Computed values

O3 Pt1 Sr1 (space group Cmcm) / DFT-r2SCAN / volume per atom: 12 Å^3/atom